Computed values

complexation equilibrium [Sr(H$_{2}$O)$_{9}$]²⁺ + C$_{3}$H$_{2}$O$_{4}$²⁻ ⇌ [Sr(C$_{3}$H$_{2}$O$_{4}$)(H$_{2}$O)$_{7}$] + 2 H$_{2}$O in water, ligand, in any protonation state: malonate; ωB97M-V/C-PCM//B3LYP-D4 with no outer waters (remark: the same calculation in ωB97M-V/SMD missed its lab check); log10 of the binding constant at 25 °C: 10.9
a-InGaZnO (In:Ga:Zn = 3:2:1), O atom (bonded to 3 In and 1 Ga at 2.07 to 2.27 Å), defect-free, melt-quenched sample 7; HSE06 on r2SCAN geometries (remark: such values missed their lab check; a learned potential made the glass); quadrupole coupling C_Q of ¹⁷O: 2.88 MHz
N$_{2}$O(ads) → NO(ads) + N(ads) on Ir(111) at a Cl precoverage of 7.8 nm⁻², surface cell area 1.03 nm²; harmonic transition-state theory on RPBE//rev-vdW-DF2 (remark: the layer rearranges into a higher form than its reference, and a lower one may exist; the search may have missed a lower arrangement of the layer; an earlier saddle may be higher); log10 of the backward rate constant in s⁻¹ (300 °C, per site at unit coverages): 3.3
self-supported h-BN sheet one atomic layer thick, one impact of a neutral 5 eV H atom, incident along the normal, on a line that passes 0.71 Å from B at the top and 0.73 Å from N at the top, slab at 0 K, at the moment of the greatest force on the projectile; r2SCAN (remark: not checked against measurements; one trajectory, not a mean); potential energy (relative to the slab at rest and the projectile far away): 4.53 eV
pyrrole adsorbed on bare monoclinic HfO2(-111), molecular adsorption, coverage 0.76 nm⁻²; HSE06-D3//r2SCAN+rVV10; adsorption energy (negative if bound): -1.34 eV
PtSSe monolayer on a GaS monolayer in AbbA CbA stacking, with PtSSe ordered Se-Pt-S from the bottom, registry given bottom first, anions in caps, strained to a shared lattice constant a; HSE06 on r2SCAN+rVV10 geometries (remark: not checked against measurements); calculated band gap: 2.3 eV
Rh(CH$_{2}$CHCH$_{2}$)$_{3}$* → Rh(CH$_{2}$CHCH$_{2}$)$_{2}$* + CH$_{2}$CHCH$_{2}$* on Rh(100); harmonic transition-state theory on optB88-vdW//rev-vdW-DF2 (remark: the same calculation in rev-vdW-DF2 missed its lab check on barriers; a bond is so stretched that an adsorbate may be little more than its pieces; the path may not begin at the reactant's pose; it probably has a faster way to split; the saddle is mainly another motion than the bond's breaking); log10 of the forward rate constant in s⁻¹ (200 °C): 12.6; log10 of the forward rate constant in s⁻¹ (300 °C): 12.6; log10 of the forward rate constant in s⁻¹ (400 °C): 12.6
amorphous indium gallium oxide with an atomic In:Ga ratio of 1:1, Ga atom (bonded to 5 O at 1.82 to 2.09 Å), defect-free, melt-quenched sample 8; HSE06 on r2SCAN geometries (remark: such values missed their lab check; a learned potential made the glass); quadrupole coupling C_Q of ⁷¹Ga: -14.8 MHz
(2×1)-reconstructed Ge(100) surface with each dimer atom capped by a single H, etch step (*Ge)2(*GeH)Ge(NH2) + HF(g) → (*Ge)2GeF(NH2) + *GeH2 (HF breaking the Ge-Ge dimer bond), 1.28 nm² surface cell; HSE06-D3(BJ)//r2SCAN+rVV10 (remark: its k-points omit Γ, so the gap may be too wide); calculated gap of the thin slab with its surface states (before the step): 1.75 eV; highest occupied level of the slab (before the step, relative to vacuum): -4.94 eV; lowest unoccupied level of the slab (before the step, relative to vacuum): -3.19 eV; calculated gap of the thin slab with its surface states (at the transition state): 1.64 eV; calculated gap of the thin slab with its surface states (with the products adsorbed): 1.85 eV
RhSi (space group Pnma), Ar trapped at a vacancy of Si, Ar next to 6 Rh and 4 Si; r2SCAN; vibrational energy ħω of Ar in the fixed host (lowest of three modes): 26 meV; vibrational energy ħω of Ar in the fixed host (middle of three modes): 28 meV; vibrational energy ħω of Ar in the fixed host (highest of three modes): 29 meV
SiH$_{2}$Cl adsorbed on Co/Si-terminated CoSi(100) precovered with 1.3 iPr-amd per nm², 1.56 nm² cell, iPr-amd: N,N'-diisopropylacetamidinate; r2SCAN+rVV10//rev-vdW-DF2 (remark: the same calculation in rev-vdW-DF2 missed its lab check on clean surfaces; the slab's lower magnetic state isn't used; the clean surface's cell may differ in width); change in adsorption energy from the clean surface (positive if weaker): -0.20 eV
SiC (space group P63mc), recoiling Si atom, 4H polytype, on one of the polytype's inequivalent sites, bonded to 4 C, 192-atom cell at 0 K, kicked about 3° off [0001], 3° from pointing at a bonded neighbour, on a line that passes 0.1 Å from the C atom 1.9 Å ahead; r2SCAN molecular dynamics; farthest excursion of the struck atom (after a recoil of 11.9 eV): 0.79 Å; farthest excursion of the struck atom (after a recoil of 14.3 eV): 1.10 Å; farthest excursion of the struck atom (after a recoil of 17.2 eV): 1.24 Å; farthest excursion of the struck atom (after a recoil of 20.6 eV): 1.33 Å; farthest excursion of the struck atom (after a recoil of 24.8 eV): 1.38 Å; farthest excursion of the struck atom (after a recoil of 29.7 eV): 1.32 Å
non-defective Al-O bond near the Al$_{2}$O$_{3}$-on-In$_{0.5}$Ga$_{0.5}$As(001) interface (As-terminated), 1.0 Å into the amorphous Al2O3 from interface 1, the upper As-terminated (001) face of In0.5Ga0.5As against Al2O3, total charge 0, reaction: Al-O + NH3 → Al-NH2 + H-O; r2SCAN+rVV10 (remark: one path at one site in one model; the bonds that change differ from those named; an end point may not be fully relaxed; not checked against measurements); energy of the initial state relative to the neutral site alone and NH3 in the gas: -0.82 eV; energy of the transition state relative to the neutral site alone and NH3 in the gas: 2.01 eV
Zn$_{2}$SnO$_{4}$ (P$_{4122}$) with In replacing 12.5% of the Zn atoms, i.e. 3.1×10²¹ In atoms per cm³, neutral periodic dopants (4 O neighbours), undoped r2SCAN lattice, 2 site symmetry; r2SCAN (remark: not checked against measurements; another form is close in energy, and other methods may prefer it); change from spin-orbit coupling in the Fermi level's depth in the band (undoped host with as many electrons in rigid bands): -0.001 eV
amorphous indium gallium oxide with an atomic In:Ga ratio of 1:2, O atom (neighbours Ga at 1.89 Å (which has 5 O), In at 2.11 Å (5 O), In at 2.14 Å (5 O), In at 2.36 Å (6 O)), defect-free, melt-quenched sample 4; r2SCAN (remark: not checked against measurements; a learned potential made the glass); initial-state O 1s binding-energy shift (relative to its element's mean in the defect-free film): 0.03 eV
bare GaN(10-10), band of the rock of CH3 bonded to N (the 2nd highest in wavenumber of 3 such; one mode per cell) at the reacting site after the step SiMe3(NMe2) → SiMe3* + NMe2*, 1.0 nm² cell; r2SCAN+rVV10 (remark: the product may have lower forms); harmonic wavenumber: 1102 cm-1; harmonic wavenumber with D in place of H: 844 cm-1
amorphous indium zinc oxide with an atomic In:Zn ratio of 1:1, O atom (neighbours Zn at 1.92 Å (which has 4 O), In at 2.10 Å (5 O), In at 2.11 Å (6 O)), sample 5, generated by quenching, no defect introduced, smeared by 1 eV, energy axis anchored to the peak position measured for ZnO; LAK with a full core hole on r2SCAN geometries (remark: not checked against measurements; a learned potential made the glass); peak cross-section of the O K-edge absorption (1st of 2 peaks): 0.74 Mb; peak cross-section of the O K-edge absorption (2nd of 2 peaks): 0.84 Mb
reaction Ru(CH3)Cp(CO)2* + O* → Ru(cyclo[CCHCHCHCH])(CH3)(CO)2* + OH* on Ru(0001) precovered with 10.1 O per nm², surface cell area 1.59 nm²; RPBE//rev-vdW-DF2 (remark: the clean surface's cell may differ in width; it binds differently on the clean surface); energy of the transition state less that on the clean surface, both relative to the gas: 1.58 eV
reaction Si2H6* + Cl* → SiH3SiH2* + HCl* on Si-terminated IrSi(011) (axes b < a < c) precovered with 8.9 Cl per nm², surface cell area 1.57 nm²; harmonic transition-state theory on RPBE//rev-vdW-DF2; log10 of the forward rate constant in s⁻¹ (200 °C, per site at unit coverages): -10.7; log10 of the forward rate constant in s⁻¹ (300 °C, per site at unit coverages): -6.9; log10 of the forward rate constant in s⁻¹ (400 °C, per site at unit coverages): -4.1; log10 of the backward rate constant in s⁻¹ (300 °C, per site at unit coverages): -10.7
pristine platinum (111) substrate, surface Pt atom (bonded to 9 Pt, and to O of the adsorbate; level with the adsorbate-free surface's top heavy atom) beside intact adsorbed EtOH, coverage 0.94 × 10¹⁴ cm⁻²; r2SCAN+rVV10; shortest bond length Pt-Pt: 2.79 Å; longest bond length Pt-Pt: 2.83 Å; bond length Pt-O (to the adsorbate): 2.28 Å
nickel monoaluminide (NiAl) (space group Pm$\bar{3}$m), Sc diffusion via vacancies, replacing nickel, with a nickel-site vacancy as its partner; r2SCAN (remark: this method missed its lab check; an upper bound); activation energy of diffusion at a fixed vacancy concentration: 2.65 eV
tetragonal germanium dioxide, Bi substitutional on Ge (BiGe); r2SCAN; Bader charge of the Bi atom (defect charge +1): 2.79 e; Bader charge of the Bi atom (defect charge 0): 2.40 e; Bader charge of the Bi atom (defect charge -1): 2.09 e
gallium phosphide (GaP), P-on-Ga antisite (PGa), charge -1, spin 1/2, about C3v symmetry, nucleus: Ga with 4 P at 2.35 to 2.37 Å, 3.11 Å from the atom with the most spin, mean of 3 alike; r2SCAN on HSE06 geometries (remark: the isotropic part lacks core polarization; in a test radical the isotropic part was over 25% off the all-electron value); isotropic ⁶⁹Ga hyperfine coupling a: -20.2 MHz; axial ⁶⁹Ga hyperfine coupling b (A∥ = a + 2b): -1.83 MHz
6-atom Mn cluster on bare C54 TiSi$_{2}$, (001) face, minimum-energy configuration found, non-reacted with the surface; r2SCAN+rVV10 (remark: this method missed its lab check; rests on an intact structure that is metastable against reacting with the surface; the thin slab distorts; the surface is metastable, as it has a lower form); binding energy per atom against isolated adatoms (positive if bound): 0.55 eV; energy to detach one atom as an isolated adatom: 0.71 eV; binding energy per atom against free atoms (positive if bound): 3.05 eV; energy to split into adsorbed clusters of 4 and 2 atoms: 0.64 eV; energy to split into adsorbed clusters of 3 and 3 atoms: 0.32 eV